Computed values

Compound	Space group	Case	Functional	Remark	A_iso(⁶⁹Ga) [MHz]	Ga-69 dipolar hyperfine constant A_dip (A∥ = A_iso + 2A_dip) [MHz]
β-Ga2O3	C2/m	Rh on Ga's site, charge +2, spin 1, on the Ga site with 6 O at a mean 2.00 Å, about Cs symmetry, nucleus: Ga with 6 O at 1.91 to 2.10 Å, 3.12 Å from the atom with the most spin, mean of 2 alike	DD-PBE0 on HSE06 geometries	the isotropic part lacks core polarization	-11.3	0.34
hexagonal GaN	-	vacancy–Be complex (V_Ga–Be_Ga), charge -2, spin 1, about C1 symmetry, nucleus: Ga with 4 N at 1.92 to 1.99 Å, 3.74 Å from the atom with the most spin	DD-PBE0 on HSE06 geometries	the isotropic part lacks core polarization	-46.5	0.36